Task: estimate the ωB97M-V//r2SCAN+rVV10 result for the reaction CaI2* → Ca vacancy + CaI2(g) at a top Ca atom (originally bonded to 7 F) on (111)-oriented CaF2 surface (1.52 nm² slab cell) (remark: not checked against measurements; a state may be metastable).
Answer: E_des of the etch product 6.21 eV

Task: estimate the HSE06-D3(BJ)//r2SCAN+rVV10 result for the ligand transfer F* + SiF2Cl2 → Cl* + SiF3Cl, which hands Cl to a top La atom (originally bonded to 9 F) on (0001)-oriented LaF3 surface (1.33 nm² slab cell) (remark: r2SCAN+rVV10 missed its lab check on barriers; a higher saddle may lie on the way; other bonds change too; the saddle covers only a later part of the step).
Answer: transition state energy with respect to the separated reactants -0.53 eV

Q: What does PBEsol on HSE06 geometries give for a Co dopant on a B site in c-boron nitride (charge 0, spin 1, about Cs symmetry, nucleus: B with 4 N at 1.55 to 1.58 Å, 2.59 Å from the atom with the most spin, mean of 2 alike)?
A: The ¹¹B isotropic HFCC is 1.40 MHz, the b(¹¹B) (A∥ = a + 2b) is 1.14 MHz, the boron-11 quadrupole coupling constant (QCC) is -0.19 MHz and the Voronoi atomic spin population ρ is 0.006 electrons.

Task: estimate the HSE06 result for polar orthorhombic (space group No. 29) Hf0.5Zr0.5O2 with Sr on 3.12% of cation sites, compensating V_O on 1.56% and uncompensated V_O on 3.12% of O sites (fully relaxed, one Zr16Hf15SrO61 special quasirandom structure (SQS), single-domain, x_1 along the long axis and x_3 along P, with P referenced to fluorite) (remark: not checked against measurements).
Answer: C44 85 GPa, C55 73 GPa and C66 114 GPa

Q: What does PBEsol ΔSCF on r2SCAN+rVV10 geometries give for a C atom (in C4H11HfO3; bonded to 3 H and C; one of 2 alike) of the adsorbed product of the step O-Hf(OEt)3* + H2O → O-Hf(OH)(OEt)2* + EtOH (earlier: Hf(OEt)4 monomer binds at O-H and loses OEt as EtOH) on SiO2(101) (α-cristobalite, single SiOH: 4.9 nm⁻²) (surface concentration Γ = 0.61 nm⁻²) (remark: not checked against measurements; the product may have lower forms)?
A: The core-level C 1s binding-energy shift (relative to C bonded to 3 H and C in gaseous Hf(OEt)4) is -0.15 eV.

Q: What does a mean-field microkinetic model on RPBE//rev-vdW-DF2 (worse than guessing on published processes) give for thermal ALD of W on W(110) from WH2Cp2, then O2, then NH3 (doses: 10 Pa for 2 s then 100 Pa for 10 s then 100 Pa for 10 s, with 5 s purges) (remark: this model missed its lab check; the precursor already loosens a ligand as it lands; the model has no sink for the precursor's carbon, so any that stays limits growth; saturation is unsure, as dense layers rebuild the surface; no growth of W, with solid WO3 favoured; that may be false, as this functional puts deposition too far uphill)?
A: The net W GPC at 100 °C is 0.00 atoms/nm².

Task: estimate the r2SCAN result for an O atom (neighbours Ga at 2.01 Å (which has 4 O), In at 2.08 Å (3 O), In at 2.16 Å (5 O), In at 2.16 Å (5 O); 4.01 Å from the defect) at an O vacancy holding one H (charge 0; as H on metal; the missing O was bonded to 2 In, 1 Ga and 1 Zn; nearest metals Ga at 1.8 Å, In at 2.0 Å, In at 2.5 Å, Zn at 2.6 Å and In at 3.2 Å) in low-density amorphous structure of InGaZnO4 at 5.53 grams per cubic centimetre (remark: a learned potential made the glass; this form is never the stable one in HSE06).
Answer: site-projected s spin magnetisation (PAW sphere) 0.007 electrons and p-electron spin moment of the atom within its PAW sphere 0.071 electrons

Task: estimate the r2SCAN+rVV10//rev-vdW-DF2 result for CCCHCCF2* → CCCHCCF* + F* on θ-CuAl2(101) (Al/Cu-terminated) (remark: not checked against measurements).
Answer: ΔE of reaction with adsorbates at infinite separation -1.61 eV

Q: What does r2SCAN give for a Ga vacancy near the interface of SiO2 on the polar faces of GaN (0.6 Å into the GaN from interface 1, the Ga face, (0001), of GaN against SiO2, at a site bonded to 3 N + 1 O) (remark: one site in one model; one charge is only metastable; a nearby site is lower; a lower state of another sort isn't counted; includes a wider rearrangement of the stack; the same calculation in HSE06 missed its lab check)?
A: The -2/-3 CTL relative to the GaN VBM is 2.39 eV.

Task: estimate the LDA result for a bilayer of WSSe (Se-W-S from the bottom) on WSSe (S-W-Se from the bottom) sliding from AbA BcB to AbA CaC stacking (-4% equibiaxial strain, bottom-up stacking notation, uppercase anions) (remark: not checked against measurements; the LDA lacks long-range dispersion).
Answer: interlayer binding energy 11.73 meV/Å²

Q: What does HISS give for interstitial H in amorphous In2O3 (in cells of 150 atoms) (remark: a learned potential made the glass; not checked against measurements)?
A: The σ of the lowest one-hop proton barrier to another O over sites, charge +1 is 0.28 eV.

Q: What does r2SCAN+rVV10 give for AbbA/CaB-stacked HfSSe over GaSe (Se, Hf and S planes from the bottom up) (stacking notation starts at the bottom, capitals mark anions, common in-plane lattice imposed on the layers) (remark: not checked against measurements)?
A: The relative energy (AbbA BcA stacking taken as zero) is 10.70 meV per unit cell, the vertical distance between the nearest atomic planes of adjacent layers is 3.286 angstrom, the Δφ (electrostatic potential in vacuum, above minus below) is 88.9 mV, the interlayer C-mode frequency (rigid-layer approximation) is 11.3 cm⁻¹, the rigid-layer breathing mode frequency is 25.6 cm⁻¹ and the electron transfer from the bottom layer to the top layer is -0.53 ×10¹² cm⁻².